First-principles data

| formula | system | theory | remark | result |
|---|---|---|---|---|
| α-quartz SiO₂(0001) with 9.7 geminal silanol groups per nm² | reaction O-H* + Si2Cl6 → O-Si(SiCl3)Cl2* + HCl (first ligand exchange; SiCl3 = trichlorosilyl), surface cell area 1.44 nm² | ωB97M-V//r2SCAN+rVV10 with a CCSD(T) cluster correction | not checked against measurements | adsorption energy before reaction (negative if bound) -0.59 eV; reaction energy (from the separated reactants to the separated products) -0.32 eV; reaction energy (from the separated reactants to the adsorbed products, before desorption) -0.62 eV; desorption energy of the gaseous product 0.30 eV |
| Ge(111) with a single hydrogen atom chemisorbed on each first-layer germanium atom | etch step (*Ge)Ge(OH)3 + HF(g) → *GeH + GeF(OH)3(g) (HF breaking the last Ge-Ge back bond), 1.25 nm² supercell | rev-vdW-DF2//r2SCAN+rVV10 | not checked against measurements | adsorption energy before reaction (negative if bound) -0.59 eV; reaction energy (from the separated reactants to the separated products) 0.23 eV; reaction energy (from the separated reactants to the adsorbed products, before desorption) -0.02 eV; desorption energy of the gaseous product 0.24 eV |
| H-saturated Si(100)-(2×1) dimer surface, one H per dimer atom | reaction Si-H* + CoCp(CO)2 → Si-Co(CO)2* + CpH (ligand exchange on a hydrogen-ended surface), surface cell area 1.18 nm² | rev-vdW-DF2//r2SCAN+rVV10 | not checked against measurements | adsorption energy before reaction (negative if bound) -0.39 eV; reaction energy (from the separated reactants to the separated products) 0.30 eV; reaction energy (from the separated reactants to the adsorbed products, before desorption) -0.67 eV; desorption energy of the gaseous product 0.97 eV |
| (0001)-oriented α-Al₂O₃ with a hydroxylated surface, 15.3 bridge-bonded OH per nm² | reaction O-H* + Ni(acac)2 → O-Ni(acac)* + Hacac (first ligand exchange), surface cell area 1.37 nm² | rev-vdW-DF2//r2SCAN+rVV10 | not checked against measurements; a structure isn't fully relaxed | adsorption energy before reaction (negative if bound) -1.42 eV |
| hydroxylated monoclinic HfO₂(-111) with 2.3 terminal and 2.3 bridging OH/nm² | reaction O-H* + ZrCl4 → O-ZrCl3* + HCl (first ligand exchange), surface cell area 1.31 nm² | ωB97M-V//r2SCAN+rVV10 | not checked against measurements; other bonds change too | adsorption energy before reaction (negative if bound) -3.22 eV |